PBEsol on HSE06 geometries predicts that a complex of a substitutional gold atom and a fluorine interstitial in diamond cubic silicon (Fd-3m) (charge +1, spin 1/2, about Cs symmetry, nucleus: Si with 4 Si at 2.34 to 2.37 Å, 5.6 Å from the atom with the most spin) (remark: the isotropic part lacks core polarization) has an isotropic hyperfine constant a(²⁹Si) of -24.4 MHz and a ²⁹Si anisotropic hyperfine parameter b (with A∥ = a + 2b) of -0.46 MHz.